Calculated properties

With r²SCAN+D3(BJ), we obtain for B2 MgLa (Pm-3m, #221) a calculated band gap of 0.00 eV. Experimentally, it has a band gap of 0 eV (a metal, no gap).
With HSE06, we obtain for trigonal ZnSiN2 (P3m1, #156) (P = 12 GPa) a calculated band gap of 2.40 eV.